Within PBE0-D3(BJ)//ωB97X-D3(BJ), the gas-phase dissociative ionization e⁻ + MoMeF4 → MoF4 + CH3⁺ + 2 e⁻ (remark: not checked against measurements) is found to have a thermochemical reaction threshold ΔE(0 K) of 11.81 eV.
H⁻ production by DEA to gas-phase PH2(SH) with PH(SH) as the neutral fragment was studied in CCSD(T)//ωB97X-D3(BJ) (remark: not checked against measurements), where its thermochemical reaction threshold ΔE(0 K) equals 2.46 eV.
Within B2GP-PLYP-D3(BJ)//ωB97X-D3(BJ), the gas-phase dissociative electron attachment e⁻ + Zn(NHMe)2 → Zn(NHMe) + NHMe⁻ (remark: not checked against measurements) is found to have a thermochemical reaction threshold ΔE(0 K) of 2.89 eV.
the gas-phase dissociative ionization e⁻ + Si(OMe)3(OEt) → Si(OMe)3⁺ + OEt + 2 e⁻ was studied in r²SCAN-D4//ωB97X-D3(BJ) (remark: not checked against measurements; a structure keeps a stray imaginary mode), where its thermochemical reaction threshold ΔE(0 K) equals 11.16 eV.
dissociative electron attachment to gas-phase GaH producing Ga⁻ and H was studied in ωB97M-V//ωB97X-D3(BJ) (remark: not checked against measurements; an atom's spin-orbit lowering may be too small), where its thermochemical reaction threshold ΔE(0 K) equals 2.62 eV.
Within ωB97M-V//ωB97X-D3(BJ), the gas-phase dissociative electron attachment e⁻ + CHF3 → CF3 + H⁻ (remark: not checked against measurements) is found to have a thermochemical reaction threshold ΔE(0 K) of 3.77 eV.
the electron-impact fragmentation of IrOCl gas into the cation IrCl⁺ and the atomic anion O⁻ was studied in PBE0-D3(BJ)//ωB97X-D3(BJ) (remark: not checked against measurements), where its thermochemical reaction threshold ΔE(0 K) equals 12.67 eV.
Within CCSD(T)//ωB97X-D3(BJ), dissociative electron ionisation of an isolated CoHCl molecule into CoCl⁺, atomic hydrogen and 2 outgoing electrons (remark: not checked against measurements) is found to have a thermochemical reaction threshold ΔE(0 K) of 11.41 eV.
the gas-phase dissociative ionization e⁻ + SiCl2(OiPr) → SiCl(OiPr)⁺ + Cl + 2 e⁻ was studied in r²SCAN-D4//ωB97X-D3(BJ) (remark: not checked against measurements), where its thermochemical reaction threshold ΔE(0 K) equals 11.58 eV.
Br⁻ production by DEA to gas-phase SbClBr with SbCl as the neutral fragment was studied in CCSD(T)//ωB97X-D3(BJ) (remark: not checked against measurements), where its thermochemical reaction threshold ΔE(0 K) equals -0.66 eV.
Within ωB97M-V//ωB97X-D3(BJ), the gas-phase dissociative ionization e⁻ + TaCl4(dmp) → TaCl3(dmp) + Cl⁺ + 2 e⁻ (dmp: 3-dimethylaminopropyl) (remark: not checked against measurements) is found to have a thermochemical reaction threshold ΔE(0 K) of 16.71 eV.
Within PBE0-D3(BJ)//ωB97X-D3(BJ), the gas-phase dissociative electron attachment e⁻ + SiH3(OiPr) → SiH2(OiPr)⁻ + H (remark: not checked against measurements) is found to have a thermochemical reaction threshold ΔE(0 K) of 2.50 eV.
Within r²SCAN-D4//ωB97X-D3(BJ), the gas-phase dissociative ionization e⁻ + GaCl3(SMe2) → GaCl2(SMe2) + Cl⁺ + 2 e⁻ (remark: not checked against measurements) is found to have a thermochemical reaction threshold ΔE(0 K) of 17.36 eV.
Br⁻ production by DEA to gas-phase LaCl2Br with LaCl2 as the neutral fragment was studied in B2GP-PLYP-D3(BJ)//ωB97X-D3(BJ) (remark: not checked against measurements), where its thermochemical reaction threshold ΔE(0 K) equals 1.42 eV.
Within r²SCAN-D4//ωB97X-D3(BJ), the gas-phase dissociative ionization e⁻ + PMe2(OSiMe3) → PMe2⁺ + OSiMe3 + 2 e⁻ (remark: not checked against measurements) is found to have a thermochemical reaction threshold ΔE(0 K) of 12.04 eV.
Within CCSD(T)//ωB97X-D3(BJ), the gas-phase dissociative electron attachment e⁻ + PH2(SiH3) → PH2 + SiH3⁻ (remark: not checked against measurements) is found to have a thermochemical reaction threshold ΔE(0 K) of 1.61 eV.